γ-ZrH in P42/mmc, neutral Zr vacancy, 32-atom cell, Zr-rich; PET-OMAD-S (machine-learned potential); energy of formation: 2.42 eV
Pb3EuTe4 in Pm-3m, #221; WC; maximum site-projected spin moment: 6.786 μB
TiScN2 in P4/mmm, #123, Pb-on-Sc substitution (PbSc), 1/8 substitution; r2SCAN; length of lattice vector a: 3.118 Å; c: 4.387 Å; mean distance between the dopant and its 6 nearest neighbours: 2.260 Å; relative change in volume per atom: 2.454 %
(110) Co3Fe surface in Pmmm, #47, film thickness 6.0 Å; PBEsol; E_vac − EF: 5.14 eV
MoWS2Te2 in P3m1, #156, neutral W-on-S antisite (WS) (next to 3 Mo), vs. pure elements, 24 atoms/cell; rev-vdW-DF2; energy of formation: 5.87 eV
ordered PtSe0.25S1.75 in P3m1, #156; PBE+D3(BJ) (remark: doubtful: it relaxed to a cell whose proportions differ from the given one's by over 8%); average volume per atom: 17.6 Å³/atom
NbZr2Hf5N8 in Pm, #6, O-on-N substitution (ON) (site 4 of 8), 6.25% O doping; PBEsol; density of states within about 0.4 eV of the Fermi energy: 0.309 states/eV per atom
(010) GeSi2N4 surface in P21/m, #11, film thickness 6.0 Å; LDA; ionization energy: 6.29 eV
AlGaP2O8 in C2; PBE (remark: doubtful: it includes the strain energy of another functional's geometry); ΔH_mix relative to GaPO4 (C2221) and AlPO4 (C2221): -0.221 meV per atom
(11-20) ordered Ga0.5Al0.5As surface in R3m, #160, film thickness 6.0 Å; r2SCAN; electron affinity: 4.87 eV
GaIn2N3 in P3m1, #156, Al-on-Ga substitution (AlGa) (site 1 of 2), 1/6 substitution; HSE06; calculated widest DOS gap near the Fermi level EF: 1.040 eV; calculated energy of the lowest unoccupied state relative to the highest occupied state: 1.040 eV
BiNaF4 in R-3m, #166; PBE (remark: doubtful); me*: 1.32 m₀